{"formula": "bond-switch-generated a-SiO2 of normal density", "case": "reaction Si-O + HBr → Si-Br + H-O of one molecule with one Si-O bond, site selected as typical, Si–O distance 1.61 Å, first shell of 4 O for the attacked Si and 2 Si for the leaving O, Si–O–Si = 146°", "xc": "PBE0-D3(BJ) on r²SCAN+rVV10 geometries", "remark": "the same calculation in r2SCAN+rVV10 missed its lab check on reaction energies; the glass is a bond-switching model; the attacked bond doesn't fully break", "energy of the product minus that of the free molecule plus the empty glass [eV]": 1.39}
{"formula": "a-Ga-Zn-O (cation ratio Ga:Zn = 1:2)", "case": "O atom (of a hydroxyl; neighbours Ga at 1.87 Å (which has 4 O), Zn at 2.08 Å (4 O), Zn at 2.20 Å (4 O); H at 0.974 Å; 0.97 Å from the defect) at interstitial H (charge +1; as a hydroxyl; nearest metals Zn at 2.5 Å, Ga at 2.5 Å, Zn at 2.6 Å, Zn at 2.9 Å and Zn at 3.1 Å)", "xc": "HSE06 ΔSCF on r²SCAN geometries", "remark": "a learned potential made the glass; without the cell's charged background, about 0.2 eV higher per unit of positive charge", "O 1s BE shift vs. mean O BE of the defect-free film [eV]": 1.84}
{"formula": "tetragonal Al3Ru2", "sg": "No. 139", "case": "Mo diffusing by the vacancy mechanism, occupying the Al lattice site, associated with a missing Al atom", "xc": "PBEsol on r²SCAN geometries", "remark": "not checked against measurements; activation energies built on it missed their lab check", "migration barrier within the (001) plane [eV]": 1.03, "upper limit on the migration energy for diffusion in all three dimensions [eV]": 3.84, "energy of the highest solute–vacancy exchange transition state above the lowest-energy solute–vacancy pair [eV]": 1.03}
{"formula": "reconstruction of clean monoclinic HfO2(001) in which S was then put in place of O at 0.9 per nm²", "case": "recoil ejection of HfS from the surface, single trajectory, E_recoil = 21.61 eV, HfS with its bridging ligands kicked collectively along the outward normal, 5 Hf–O + 2 S–Hf bonds to the surface, Hf depth 0.88 Å below the top atom, cell area 1.06 nm², 0 K", "xc": "r²SCAN molecular dynamics", "potential energy change at 13.28 fs [eV]": 1.99, "potential energy change at 24.08 fs [eV]": 3.96, "potential energy change at 37.79 fs [eV]": 6.18, "potential energy change at 52.39 fs [eV]": 7.99, "potential energy change at 68.07 fs [eV]": 9.60, "potential energy change at 88.67 fs [eV]": 13.44}
{"formula": "aqueous Si-O bond breaking by two HF etchant molecules in the Si(OSiH3)(CH3)2-OSiH3 cluster model of low-k carbon-doped oxide", "case": "microsolvated by 3 additional H2O, c(preassociated etchant) = 1 mol/L, direct path without an adduct", "xc": "B3LYP-D4/C-PCM", "remark": "this method missed its lab check", "free energy rise between the two structures that determine the ωB97M-V barrier (25 °C) [kJ mol⁻¹]": 91.4}
{"formula": "a-In-Zn-O (cation ratio In:Zn = 1:2)", "case": "O atom (bonded to 2 In and 2 Zn; 2.88 Å from the defect) at an O vacancy with one H 4.2 Å away (charge -1; as H on metal; the missing O was bonded to 2 In and 2 Zn; the metals nearest to the vacant site are In at 1.6 Å, Zn at 2.0 Å, Zn at 2.5 Å, In at 3.1 Å and Zn at 3.3 Å)", "xc": "LAK on r²SCAN geometries", "remark": "such values missed their lab check; a learned potential made the glass; it may ionize in a larger cell; metals trap two of the electrons, and in HSE06 such forms are almost never as stable as charge +1", "¹⁷O QCC (C_Q) [MHz]": 2.58}
{"formula": "O vacancy near the interface between amorphous Al2O3 and monolayer WSe2, Al2O3 on top", "case": "4.3 Å deep in the a-Al2O3 layer measured from interface 2, bonded to 3 Al", "xc": "HISS", "remark": "one site in one model; shallow levels aren't counted; includes a wider rearrangement of the stack; the defect moves or rebonds away from this site; a lower structure may be missing", "energetically favoured defect charge q throughout the energy gap of single-layer WSe2 [e]": 2}
{"formula": "polar orthorhombic (Pca21) ZrO2 with Ba on 3.12% of the cation sites and Mo on 3.12% of the cation sites", "case": "stress-free, one quasi-random Zr30BaMoO64 cell, single domain, axis 1 the long one and 3 along the polarization as counted from fluorite", "xc": "DFT-LDA", "remark": "not checked against measurements; uncertain, as one strain is very soft", "piezoelectric modulus d33 [pm/V]": -4.8, "piezoelectric modulus d31 [pm/V]": -3.3, "piezoelectric modulus d32 [pm/V]": -1.8, "piezoelectric modulus d15 [pm/V]": -2.4, "piezoelectric modulus d24 [pm/V]": 11.4}
{"formula": "short-circuited TiN(111)/Pca2_1-HfO2(001)/TiN(111) heterostructure with each electrode terminated by its Ti plane", "case": "8 cation planes thick, rock-salt TiN strained to fit the film, abrupt single-domain model, polarization counted from cubic fluorite, with 1 O added for each outermost cation at its top interface, polarized away from the top interface", "xc": "r²SCAN+rVV10", "remark": "not checked against measurements", "normalized out-of-plane polarization P/P_bulk in the middle of the film [%]": 95}
{"formula": "clean (100) face of germanium with p(2×2)-ordered buckled dimers", "case": "gain peak (mostly the antisymmetric N-C stretch of CH3 bonded to N) in the infrared difference spectrum (after less before, reacting groups only, field normal to the surface, 20 cm-1 line width) of the step SiMe3(NMe2) → SiMe3* + NMe2*, A_cell = 1.3 nm²", "xc": "r²SCAN+rVV10", "remark": "not checked against measurements; the product may have lower forms", "IR intensity gained per cell (single-line equivalent at equal height) [km/mol]": 2.3}
{"formula": "MgZn7Se8", "sg": "F-43m", "case": "interstitial Ar, an ordered alloy, with the pure elements as reservoirs", "xc": "rev-vdW-DF2 with HSE06 band edges", "remark": "a lower state may be missing; not checked against measurements", "midgap formation energy [eV]": 3.43, "most stable charge state with the Fermi level at midgap [e]": 0.00}
{"formula": "Langmuir–Hinshelwood step TaBr5* + Si* → TaBr4* + SiBr* on Si-precovered (11.8 Si per nm²), Si-terminated TaSi2(10-12)", "case": "lateral cell area: 1.53 nm²", "xc": "rev-vdW-DF2", "Ta-Br bond length in the transition state (breaking bond) [angstrom]": 3.21, "d(Br–Si) at the transition state for the incipient bond [angstrom]": 2.43, "modulus of the imaginary harmonic frequency of the transition structure on a rigid slab [cm^-1]": 15, "net Bader charge on the adsorbate in the activated complex [e]": -0.03, "zero-point energy contribution to the forward activation barrier [eV]": -0.02}
{"formula": "bare InP(110) surface", "case": "reaction NH3 → NH2* + H* (dissociative adsorption), lateral cell area of 1.47 nm²", "xc": "transition-state theory on r²SCAN+rVV10", "remark": "this method missed its lab check on barriers", "decadic logarithm of the rate per available site in 1/s, from the gas phase over the barrier, at 1 Torr and 300 °C": -4.2, "decadic logarithm of the rate per available site in 1/s, from the gas phase over the barrier, at 1 Torr and 400 °C": -3.3, "log10 k_ads→TS (k in s⁻¹) at 100 °C": -13.0, "log10 k_ads→TS (k in s⁻¹) at 200 °C": -7.7, "log10 k_ads→TS (k in s⁻¹) at 300 °C": -4.2, "log10 k_ads→TS (k in s⁻¹) at 400 °C": -1.7}
{"formula": "reaction TiCpCl3* + SiH3* → TiCpCl2* + SiH3Cl* on Si/Ti-terminated Ti5Si3(0001)", "xc": "harmonic transition-state theory on optB88-vdW//rev-vdW-DF2", "remark": "the same calculation in rev-vdW-DF2 missed its lab check on barriers; the program warned about an electronic state", "200 °C forward rate constant per site at unit coverages, log10(k/s⁻¹)": -10.0, "300 °C forward rate constant per site at unit coverages, log10(k/s⁻¹)": -6.0, "400 °C forward rate constant per site at unit coverages, log10(k/s⁻¹)": -3.2}
{"formula": "amorphous In-Ga-Zn oxide (In:Ga:Zn = 1:2:1)", "case": "O atom (bonded to 1 Ga and 3 Zn; 3.53 Å from the defect) at an O vacancy with one H 2.4 Å away (charge -1; as H on metal; the missing O was bonded to 3 Ga; the metals nearest to the vacant site are Ga at 1.4 Å, Zn at 2.0 Å, Ga at 2.3 Å, Zn at 3.0 Å and Ga at 3.2 Å)", "xc": "LAK on r²SCAN geometries", "remark": "such values missed their lab check; a learned potential made the glass; metals trap two of the electrons, and in HSE06 such forms are almost never as stable as charge +1", "¹⁷O QCC (C_Q) [MHz]": -2.06}
{"formula": "intermediate in the aqueous cleavage of the Si-O bond of Si(CH3)2F-OSiH3 (a cluster model of a low-k organosilicate) by water (helped by H3PO4)", "case": "3 further explicit waters, etchant at 1 mol/L, associative path; at this point: adduct", "xc": "ωB97M-V/SMD//B3LYP-D4", "Wiberg index of the scissile Si–O bond to the leaving group": 0.66, "intrinsic atomic orbital (IAO) charge on the Si center [e]": 1.71, "charge of the departing O atom in the intrinsic atomic orbital basis [e]": -0.98}